Calculations on one Ne atom in glassy Y2Si2O7 (at the minimum-energy site of one simulation cell, centre 2.5 Å from the closest atom of the guest-free glass, closest contact Ne···O = 2.59 Å) with rev-vdW-DF2 on r2SCAN+rVV10 geometries (remark: not checked against measurements; a learned potential made the glass) yield an incorporation energy E_inc (free-gas reference, negative means bound) of 0.15 eV.